DFT results

AlN₆Sc₅ (Cmmm, orthorhombic); r2SCAN; lattice constant a 4.455 angstrom; b lattice parameter 13.24 angstrom; c 4.453 angstrom; volumetric mass density 4.246 g/cc; average nearest-neighbor distance ⟨dNN⟩ 2.165 angstrom
BiIn₂Te (R3̄m, rhombohedral); PET-OMat-S (machine-learned potential); elastic modulus C44 17.92 GPa; Voigt-Reuss-Hill Poisson ratio ν_VRH 0.371; longitudinal wave velocity of the polycrystalline aggregate 2.773 km s⁻¹; transverse wave speed cT in a polycrystalline solid 1.256 km s⁻¹; Debye characteristic temperature from elastic data 133.8 K
Pb₃Si₂Sn₅ (Cm, monoclinic), constrained to the Sn₅Ge₃Si₂ lattice; HSE06; theoretical band gap 0.00 eV
MgTiIrIn (F-43m); PBEsol (remark: without LO-TO splitting); highest phonon wavenumber at q = 0 (without LO–TO splitting) 312 cm⁻¹
As₂Ca₂Sr (P3̄m1, trigonal), (0001) in-plane biaxial strain of +2.4%, no out-of-plane cell relaxation; mBEEF; theoretical direct band gap 2.285 eV
Hf₃Pt₂ (P3̄m1, trigonal); r2SCAN; N(E) within ~0.2 eV of EF 0.881 states/eV per atom
ordered Zn₀.₅Hg₀.₅Se (P3m1, trigonal); PBE0; volume per atom 26.2 Å3/atom
Os₂SiTi (Fm3̄m, cubic); PET-MAD-S 1.6 (machine-learned potential); volume per atom 13.5 Å3/atom
ordered Ca₂AuAs₀.₅P₀.₅ (P2/m, monoclinic); HSE06; theoretical band gap 0.58 eV
RuAu (P-3m1); r2SCAN; ab-plane electron-phonon resistivity at room temperature 12.63 micro-ohm cm; c-axis electron-phonon resistivity at room temperature 35.02 micro-ohm cm; electron-phonon interaction constant lambda 0.503; 300 K electron mean free path 6.259 nm
Mg₂O₇Ta₂ (C2/m, monoclinic); r2SCAN; mean distance between the tantalum site and the 4 closest atoms 1.873 angstrom
Ag₂PbS₄Zn (I4̄, tetragonal), -1.5% isotropic strain within the (001) plane; HSE06; theoretical direct band gap 0.813 eV; E_strain 1.748 meV/atom; average of the two in-plane principal stresses (tension taken as positive) -0.783 GPa
Cs₂I₄Mg (I4/mmm, tetragonal); AK13; theoretical band gap 4.13 eV
GaIn₃NSb₃ (Pm, monoclinic); HSE06; theoretical band gap 0.00 eV
CuLa₂Si (Pmmm, orthorhombic); MACE-MPA-0 (machine-learned potential) (remark: doubtful: it relaxed to a cell whose proportions differ from the given one's by over 8%; without LO-TO splitting); highest phonon wavenumber at q = 0 (without LO–TO splitting) 198 cm⁻¹
O₄SSb₄Se (Pm, monoclinic); r2SCAN+D3(BJ); volumetric mass density 4.982 g/cc; average nearest-neighbor distance ⟨dNN⟩ 2.100 angstrom; lattice constant a 5.647 angstrom; b lattice parameter 3.507 angstrom; c 11.18 angstrom; lattice angle β of the conventional cell 94.93 degrees
AlGa₂Y₆Zn₃ (Immm, orthorhombic), +1.2% uniaxial deformation along [001]; r2SCAN (remark: without LO-TO splitting); highest phonon wavenumber at q = 0 (without LO–TO splitting) 259 cm⁻¹
PbSeSn₂Te₂ (C2, monoclinic); HISS+SOC; theoretical band gap 0.35 eV
Ni₂PdSn (P4/mmm, tetragonal); PBEsol; basal-plane ρλ 40.45 10⁻¹⁶ Ω m²; ρλ figure of merit for c-axis transport 27.93 10⁻¹⁶ Ω m²; Voigt-Reuss-Hill Poisson ratio ν_VRH 0.313; longitudinal wave velocity of the polycrystalline aggregate 5.271 km s⁻¹; transverse wave speed cT in a polycrystalline solid 2.750 km s⁻¹; Debye characteristic temperature from elastic data 384.0 K
CoGe₂ (Cmce, orthorhombic), strained +1.8% in shear between [001] and [100]; r2SCAN; average nearest-neighbor distance ⟨dNN⟩ 2.437 angstrom; minimum distance from Ge to its nearest neighbors 2.429 angstrom; d_max from Ge to its first coordination shell 2.985 angstrom
PdV₅ (Cmmm, orthorhombic); r2SCAN; lattice constant a 4.376 angstrom; b lattice parameter 12.28 angstrom; c 3.000 angstrom; volumetric mass density 7.442 g/cc; average nearest-neighbor distance ⟨dNN⟩ 2.498 angstrom; minimum distance from V to its nearest neighbors 2.459 angstrom
ordered Ta₀.₅Nb₀.₅AsP (P1̄, triclinic); PET-MAD-S 1.6 (machine-learned potential); volume per atom 17.1 Å3/atom
HfMgO₆Y₂ (R3̄, rhombohedral); WC; hole effective mass mh* harmonically averaged over directions 1.216 mₑ
Sr6SnPbNF (F-43m); SevenNet-0 (machine-learned potential); longitudinal wave velocity of the polycrystalline aggregate 3.214 km s⁻¹; transverse wave speed cT in a polycrystalline solid 1.741 km s⁻¹; Debye characteristic temperature from elastic data 186.6 K
MoNTi (P4/nmm, tetragonal); SG4; N(E) within ~0.2 eV of EF 0.623 states/eV per atom; VRH shear modulus G 127.9 GPa; polycrystalline Young's modulus (Hill) 330.6 GPa; elastic modulus C11 437.6 GPa; elastic modulus C12 120.5 GPa; elastic modulus C13 201.9 GPa
Ca₃GaHg₂ (P4/mmm, tetragonal); r2SCAN; heat of formation -0.56 eV per atom
Ga8Sb7P (F-43m); LDA (remark: doubtful: it includes the strain energy of another functional's geometry); formation energy referenced to the F4̄3m phases of GaP and GaSb 30.92 meV/atom
CuAgZnIn (F-43m); PBEsol; lowest zone-center optical phonon frequency (negative if imaginary) 97.09 cm⁻¹
MoNbRu₄ (P6̄m2, hexagonal), constrained to the NbW₄Mo lattice; r2SCAN; average nearest-neighbor distance ⟨dNN⟩ 2.638 angstrom; mean distance between the ruthenium site and the 8 closest atoms 2.829 angstrom
ordered Si₀.₅Sn₀.₅ (Pmm2, orthorhombic); GFN1-xTB (tight binding); volume per atom 27.1 Å3/atom
GeO2 (Cc); DD-RSH-CAM; theoretical band gap 8.47 eV; vs lab value: GeO2 (rutile, P42/mnm): band gap = 4.6 eV
Mo₂W (Cmmm, orthorhombic); PET-OMAD-S (machine-learned potential); volume per atom 15.5 Å3/atom